r2SCAN predicts that Ti3VC2N2 (R-3m) has a heat of formation of -1.31 eV/atom. PET-OMAD-S (machine-learned potential) gives delafossite AgAlO2 (R-3m, No. 166) (at 6 GPa) a C44 of 15.32 GPa and a polycrystalline Poisson's ratio ν (Hill average) of 0.354.